At the DFT (PBEsol) level, the band of the C-H stretch of CH2 bonded to C and N (the higher in wavenumber of 2 such; 2 modes per cell) at the reacting site after the step Si-H* + Hf(NEtMe)4 → Si-Hf(NEtMe)3* + HNEtMe on Si0.5Ge0.5(100)-(2×1) at 1 ML H coverage (one H on each dimer atom) (1.2 nm² cell) (remark: one random arrangement of the alloy; the product may have lower forms) shows an average length of the stretching bonds of 1.106 Å.
According to DFT (PBEsol), RuO2 (P4_2/mnm) (rutile-type structure) has a unit-cell parameter a of 4.466 Å and a lattice constant c of 3.093 Å. Measurements on RuO2 (P42/mnm) find a = 4.492, c = 3.107 Å (rutile, Guinier X-ray diffraction).
According to LDA on r2SCAN+rVV10 geometries, a shorted capacitor of polar (Pca21) Hf0.5Zr0.5O2 (001) between Mo(110) electrodes (8 cation planes thick, ordered alloy, bcc Mo strained to fit the film, single domain, polarization counted from cubic fluorite, with Si in place of all the outermost cations at its top interface, polarized away from the top interface) (remark: not checked against measurements) has a through-thickness electric field in the film (positive along P, negative against it) of -1.5 MV/cm.
At the DFT (PBEsol) level, a 5-atom Re cluster on bare monoclinic HfO2(-111) (lowest form found, unreacted with the surface) (remark: the same calculation in r2SCAN+rVV10 missed its lab check) shows a formation energy per atom relative to the bulk metal of 2.85 eV and an Eb/n relative to isolated gas-phase atoms (positive = bound) of 5.93 eV.
According to r2SCAN ΔSCF, an O atom (bonded to 2 Si at 1.64 to 1.76 Å and 1 Ti at 2.17 Å; 3.0 Å from the defect's centre; 2.1 Å into the amorphous SiO2 from the electrode's outer plane) at H on O's site (2.0 Å into the amorphous SiO2 from the electrode's outer plane) in a stack of amorphous SiO2 between TiN(001) electrodes with 1.7 more O per nm² (remark: atoms' shifts narrowly missed their lab check; one small model of the interface; the shift's zero is unsure by a few tenths of an eV) has an EB(O 1s) − ⟨EB⟩(O 1s in defect-free amorphous SiO2, 3–5.5 Å from the metal) of -0.01 eV.
According to r2SCAN with semicore states, an O atom (bonded to 1 In and 3 Zn at 1.97 to 2.05 Å) in In-Zn-O in the amorphous phase (In:Zn at. ratio 1:2) (defect-free, quenched sample 5) (remark: such values missed their lab check; a learned potential made the glass) has a ¹⁷O C_Q of -3.14 MHz.
At the DFT (PBEsol) level, the band of the Si-H stretch of SiH3 bonded to Si (mixed with the Si-H stretch of SiH3 bonded to C; one mode per cell) at the reacting site after the step Si2H6(g) → SiH3* + SiH3* (at the two atoms of one dimer (bare Si and bare C)) on H/Si(001)-(2×1) (fully covered apart from the reacting sites) (2.4 nm² cell) (remark: not checked against measurements; the product may have lower forms) shows an infrared intensity per cell for polarization perpendicular to the surface of 2.9 km/mol.
According to optB86b-vdW on r2SCAN geometries, vacancy-assisted Ir migration in RuTi (Pm-3m) (on Ru's site, paired with a vacancy of Ru, rich limits set by the pure elements or spontaneous vacancies, ignoring other compounds) (remark: the same calculation in r2SCAN missed its lab check; an upper bound; diffusion in real samples may be far faster) has an Ea for diffusion, equilibrium cv, Ru-rich of 6.98 eV and an Ea for diffusion, equilibrium cv, Ti-rich of 5.45 eV.
At the r2SCAN with HSE06 band edges level, a Re-on-Al substitution in InAl3As4 (P-43m) (an ordered alloy, in the growth that favours it most, with chemical potentials relative to the elements of 0 eV for Re and -1.09 eV for Al) (remark: not checked against measurements) shows a formation energy at the VBM for charge state +3 of 2.21 eV, a formation energy at the VBM for charge state +2 of 1.70 eV, a formation energy at the VBM for charge state +1 of 2.03 eV, a formation energy at the VBM for charge state 0 of 2.84 eV, a formation energy at the VBM for charge state -1 of 4.64 eV and a formation energy at the VBM for charge state -2 of 7.11 eV.
According to harmonic transition-state theory on RPBE//rev-vdW-DF2, CO(ads) → C(ads) + O(ads) on Mo(110) covered with 6.2 I atoms nm⁻² (1.12 nm² cell) (remark: the barrier may be too high, as the path starts above the reactants' lowest state) has a log10(k1/s⁻¹), forward step, T = 200 °C of -4.1, a log10(k1/s⁻¹), forward step, T = 300 °C of -1.3, a log10(k1/s⁻¹), forward step, T = 400 °C of 0.7 and a log10 of the reverse rate coefficient in s⁻¹ per surface site at 300 °C, for unit coverages of the reacting species of -8.7.
According to DFT (r2SCAN), Mn_Sc at the Σ11 (113)[1-10] symmetric tilt boundary in L1_2-ordered Al3Sc (one solute atom per 1.11 nm²) (remark: not checked against measurements) has a ΔW_sep per solute atom (Rice-Wang), solute at the most stable site of either fracture surface, negative for embrittlement of -0.04 eV, a change in the Griffith work of interfacial separation due to the solute (most stable site on either fracture surface) of -0.01 J/m² and an E_seg^FS (substitutional in bulk Al3Sc → lowest-energy site on either fracture surface, negative = bound) of -0.69 eV.
According to harmonic transition-state theory on optB88-vdW//rev-vdW-DF2, TiCl4* + Al* → TiCl3* + AlCl* on Al-terminated Al3Ti(110) with an Al precoverage of 17.1 per nm² (1.4 nm² cell) (remark: the same calculation in rev-vdW-DF2 missed its lab check on clean surfaces' barriers; includes a transfer of charge that depends on the cell, and is probably overstated; the surface itself rearranges; the layer rearranges into a higher form than its reference, and a lower one may exist; the path may rise further; only an estimate, as no saddle converged; may be too fast, as any rise to the separated fragments isn't counted) has a 200 °C forward rate constant per site at unit coverages, log10(k/s⁻¹) of 8.5, a 300 °C forward rate constant per site at unit coverages, log10(k/s⁻¹) of 9.2 and a 400 °C forward rate constant per site at unit coverages, log10(k/s⁻¹) of 9.7.